Task: estimate the transition-state theory on optB88-vdW//r²SCAN+rVV10 (no better than guessing on published processes) result for the initial uptake of dichlorobis(cyclopentadienyl)hafnium after the inhibitor (dimethylamino)trimethylsilane (100 Pa; a full layer wherever it stays) on bare tungsten(110) versus amorphous SiO2, OH coverage 4.1 nm⁻² (at 10 Pa precursor) (remark: r2SCAN+rVV10 missed its lab check on sticking probabilities; first steps on ideal surfaces, not a film's selectivity; one patch of a glass that a learned potential made; the reference surface relaxed to a lower form; the slab has a lower form; this approach missed its lab check on selectivity; uptake on SiO2 may be too high; uptake on W(110) is rough).
Answer: log10 of the uptake rate on W(110) over that on SiO2 (150 °C) 23.3 and log10 of the uptake rate on W(110) over that on SiO2 (250 °C) 19.1